Task: estimate the r2SCAN + SOC + Boltzmann transport with a constant mean free path result for monoclinic C$_{4}$OsSc$_{3}$ (#12) (structure optimized with r2SCAN, axes chosen so that a > c > b) (remark: not checked against measurements).
Answer: three-axis average of the transverse orbital MR at a field-mean free path product of 100 T nm 1.4 %, three-axis average of the transverse orbital MR at a field-mean free path product of 1000 T nm 53 %, orbital contribution to the longitudinal magnetoresistance at Bλ = 100 T nm, averaged over x, y and z 0.67 % and orbital contribution to the longitudinal magnetoresistance at Bλ = 1000 T nm, averaged over x, y and z 17 %

Q: What does LAK + Boltzmann transport with a constant mean free path give for hexagonal PTi (#194) (r2SCAN-optimized geometry) (remark: not checked against measurements)?
A: The three-axis average of the transverse orbital MR at a field-mean free path product of 100 T nm is 2.3 %, the three-axis average of the transverse orbital MR at a field-mean free path product of 1000 T nm is 54 %, the orbital contribution to the longitudinal magnetoresistance at Bλ = 100 T nm, averaged over x, y and z is 1.2 % and the orbital contribution to the longitudinal magnetoresistance at Bλ = 1000 T nm, averaged over x, y and z is 19 %.